{"formula": "fcc Cu Σ3(111)[1-10] symmetrical tilt grain boundary with Ga solute", "case": "solute coverage of one atom per 0.66 nm²", "xc": "r2SCAN", "remark": "this method missed its lab check", "minimum segregation energy over all sites, relative to a substitutional site in bulk Cu (negative if bound) [eV]": 0.00}